At the revPBE level, ordered Sn0.5Ge0.5 [F-43m] shows a density of states within about 0.4 eV of the Fermi level of 0.053 states/eV per atom.